First-principles data

1. Ni-doped, O-deficient tetragonal ZrO₂ (P42/nmc) with Ni on 3.12% of cation sites and compensating vacancies on 1.56% of O sites, no applied stress, one SQS realization with cell contents Zr₃₁NiO₆₃: DFT (PBEsol) (remark: the same calculation in r2SCAN+rVV10 missed its lab check) mean static dielectric constant at fixed strain 51.0, lowest principal static dielectric constant at constant strain 20.6, median principal value of the static relative permittivity tensor, constant strain 62.8, largest principal static dielectric constant at fixed strain 69.6
2. Lu-doped anatase TiO₂ with 2 Lu substituting for Ti and 1 oxygen vacancy per 12 formula units, energetically most favorable arrangement found, stress-free cell (P1), referred to ideal anatase axes with a ≤ b, mechanically clamped single-domain response at 0 K: r2SCAN+rVV10 with PBEsol's Born charges and ε∞ (remark: this method missed its lab check) isotropic average of the static dielectric tensor 34.7, ε_s along a 48.9, zero-frequency dielectric constant for E ∥ b 34.1, static relative permittivity along the c axis 21.1
3. perovskite-type SrTiO₃, (111) film clamped to the lattice of SrRuO3, space group R3c, pseudocubic axes a ≤ b ≤ c, single domain at 0 K and fixed strain: DFT (PBEsol) (remark: the same calculation in r2SCAN+rVV10 missed its lab check; functionals disagree over twofold along one direction; functionals disagree on whether it's polar; the cell is polar, so this may be a frozen ferroelectric's response; omits the quantum motion that keeps real SrTiO3 non-polar) isotropic average of the static dielectric tensor 260, static ε_r perpendicular to the film surface 146, ε_s along a 255, zero-frequency dielectric constant for E ∥ b 255, static relative permittivity along the c axis 272
4. tetragonal (P42/nmc) Hf₀.₅Zr₀.₅O₂ doped with 9.38 at.% Ti (cation basis), no applied stress, one SQS realization with cell contents Zr₁₅Hf₁₄Ti₃O₆₄: DFT-LDA (remark: the same calculation in r2SCAN+rVV10 missed its lab check) mean static dielectric constant at fixed strain 46.6, lowest principal static dielectric constant at constant strain 19.6, median principal value of the static relative permittivity tensor, constant strain 55.4, largest principal static dielectric constant at fixed strain 64.7